Calculated properties

According to r2SCAN+rVV10, CrSi2-type NbGe2(10-10) grown on orthorhombic LaYO3(100) (remark: this method failed a lab check: work of separation) has a work of separation W_sep of 1.64 J m⁻².

At the r2SCAN+rVV10 level, cubic PrH2(111) grown on orthorhombic Mo2C(101) shows a work of separation W_sep of 2.64 J m⁻², a shortest nearest-neighbor distance across the interface of 1.86 angstrom and a work function of the film minus that of the substrate of -1.62 eV.